Calculated properties

HSE predicts that an AgZnGa(112̄0) slab (space group P3m1) (film thickness 4.4 Å) has a DOS near EF (about ±0.2 eV) of 0.260 states/eV per atom. N12 predicts that a V₈Ru(101) slab (space group I4/mmm) (film thickness 11.2 Å) has a DOS near EF (about ±0.2 eV) of 1.294 states/eV per atom.